First-principles data

Al₃Ni₂Co₂ [R-3m], -1.2% (0001) biaxial strain by PET-OMat-S (machine-learned potential) -> energy relative to the unstrained cell 3.375 meV/atom, mean in-plane stress, positive in tension -3.701 GPa
NiFeMn₂ [P4mm], ε_[100] = +4.5%, uniaxial by MEAM (force field) -> energy relative to the unstrained cell 9.372 meV/atom, uniaxial stress, positive in tension 5.056 GPa
VAgK₂Se₄ [Fddd], -3% (001) biaxial strain by SevenNet-0 (machine-learned potential) -> energy relative to the unstrained cell 5.522 meV/atom, mean in-plane stress, positive in tension -1.034 GPa
Ni₂FeMn [Pmmm], -1.5% (010) biaxial strain by MACE-MPA-0 (machine-learned potential) -> energy relative to the unstrained cell 3.689 meV/atom, mean in-plane stress, positive in tension -3.523 GPa
ordered K₀.₅Na₀.₅H [P4/mmm], +3% shear, axes [110] and [001] by BLYP+D3(BJ) -> energy relative to the unstrained cell 0.703 meV/atom, shear stress 0.441 GPa
spinel MoNa₂O₄, (001) in-plane biaxial strain of +2%, no out-of-plane cell relaxation by DFT-r2SCAN -> energy relative to the unstrained cell 4.442 meV/atom, mean in-plane stress, positive in tension 2.500 GPa
TiTaSiGe [Pmmm], -3% biaxial strain in the (001) plane by DFT-PBEsol -> energy relative to the unstrained cell 17.92 meV/atom, mean in-plane stress, positive in tension -5.943 GPa
Cs₃Cl₂Br [Immm], ε_[100] = -3.6%, uniaxial by DFT-PBE -> energy relative to the unstrained cell 2.521 meV/atom, uniaxial stress, positive in tension -0.431 GPa
SnPbO₂, sheet, uniaxial ε = -0.75% along the shortest lattice translation by MACE-MPA-0 (machine-learned potential) -> energy relative to the unstrained cell 0.007 meV/atom, uniaxial stress, positive in tension -0.010 N/m
ordered InGa₀.₅Al₀.₅O₃ [R3], +1% (11-20) biaxial strain by MACE-MPA-0 (machine-learned potential) -> energy relative to the unstrained cell 1.974 meV/atom, mean in-plane stress, positive in tension 2.792 GPa
ordered In₀.₇₅Ga₀.₂₅Se [I-42m], ε_[001] = +1.5%, uniaxial by DFT-r2SCAN -> energy relative to the unstrained cell 1.257 meV/atom, uniaxial stress, positive in tension 1.018 GPa
GeC₃Si₆ [Cm], -1% (001) biaxial strain by PET-OMat-S (machine-learned potential) -> energy relative to the unstrained cell 1.961 meV/atom, mean in-plane stress, positive in tension -2.178 GPa
Ba4InNbO8 [C2/m], +2% biaxial strain in the (100) plane by MACE-MPA-0 (machine-learned potential) -> energy relative to the unstrained cell 6.294 meV/atom, mean in-plane stress, positive in tension 2.800 GPa
In7PAs6 [R3], +3% biaxial strain in the (11-20) plane by PET-OMat-S (machine-learned potential) -> energy relative to the unstrained cell 15.52 meV/atom, mean in-plane stress, positive in tension 2.711 GPa
ordered ZrGe₀.₅Si₀.₅O₄ [P-4m2], -1.5% (100) biaxial strain by rigid-ion Morse (force field) -> energy relative to the unstrained cell 3.676 meV/atom, mean in-plane stress, positive in tension -1.501 GPa
Sn2Ge2SeSTe2 [Pm], -3% biaxial strain in the (001) plane by rev-vdW-DF2 (remark: doubtful) -> energy relative to the unstrained cell 13.07 meV/atom
double perovskite NbYBa₂O₆, +2% (111) biaxial strain by PET-OMAD-S (machine-learned potential) -> energy relative to the unstrained cell 8.511 meV/atom, mean in-plane stress, positive in tension 4.543 GPa
Ge₂As₂Te₅ [P-3m1], (0001) in-plane biaxial strain of +2.4%, no out-of-plane cell relaxation by DFT (LDA) -> energy relative to the unstrained cell 11.82 meV/atom, mean in-plane stress, positive in tension 2.962 GPa
AuPd [R-3m], (10-10) in-plane biaxial strain of -1.5%, no out-of-plane cell relaxation by EAM (force field) -> energy relative to the unstrained cell 8.983 meV/atom, mean in-plane stress, positive in tension -6.303 GPa
ordered Mg₀.₅Zn₀.₅GeO₃ [R3], ε_[11-20] = -1.6%, uniaxial by PBE+D3(BJ) -> energy relative to the unstrained cell 2.178 meV/atom, uniaxial stress, positive in tension -4.158 GPa
Nb₅TaN₆ [Pmm2], -0.5% (100) biaxial strain by PET-OMat-S (machine-learned potential) -> energy relative to the unstrained cell 1.302 meV/atom, mean in-plane stress, positive in tension -3.747 GPa
lonsdaleite Si, +1.5% (0001) biaxial strain by MACE-MPA-0 (machine-learned potential) -> energy relative to the unstrained cell 5.815 meV/atom, mean in-plane stress, positive in tension 2.946 GPa
ordered BiSbSe₁.₅Te₁.₅ [R3m], ε_[1-100] = +1%, uniaxial by PBE+D3(BJ) -> energy relative to the unstrained cell 0.530 meV/atom, uniaxial stress, positive in tension 0.584 GPa
BN, sheet, under an in-plane biaxial strain of +0.8% by PW91 -> energy relative to the unstrained cell 3.757 meV/atom, mean in-plane stress, positive in tension 2.733 N/m
Se₅Te [C2], +3% (010) biaxial strain by DFT (LDA) -> energy relative to the unstrained cell 11.23 meV/atom, mean in-plane stress, positive in tension 2.317 GPa
AgAu2N [P4/mmm], +1% biaxial strain in the (001) plane by HSE06+D3(BJ) (remark: doubtful: it includes the strain energy of another functional's geometry) -> energy relative to the unstrained cell 3.910 meV/atom
ordered Ge₀.₇₅Si₀.₂₅ [R-3m], +1.5% (0001) biaxial strain by GFN1-xTB (tight binding) -> energy relative to the unstrained cell 4.621 meV/atom, mean in-plane stress, positive in tension 2.041 GPa
BeIBr [Ima2], -1.2% biaxial strain in the (001) plane by PBE+D3(BJ) -> energy relative to the unstrained cell 0.669 meV/atom, mean in-plane stress, positive in tension -0.299 GPa
ordered In₀.₂₅Al₀.₇₅P [R3m], +0.75% (10-10) biaxial strain by GFN1-xTB (tight binding) -> energy relative to the unstrained cell 1.003 meV/atom, mean in-plane stress, positive in tension 0.941 GPa
α-ZrSi [Pnma], +1.5% (010) biaxial strain by PET-OMAD-S (machine-learned potential) -> energy relative to the unstrained cell 5.831 meV/atom, mean in-plane stress, positive in tension 3.468 GPa
PtS₂ [P-3m1], +0.8% (0001) biaxial strain by r²SCAN+D3(BJ)-ATM (remark: doubtful: it relaxed to a cell whose proportions differ from the given one's by over 8%) -> energy relative to the unstrained cell 1.622 meV/atom, mean in-plane stress, positive in tension 1.709 GPa
ordered In₀.₅Al₀.₅N [P3m1], -0.8% (0001) biaxial strain by WC -> energy relative to the unstrained cell 1.659 meV/atom, mean in-plane stress, positive in tension -2.600 GPa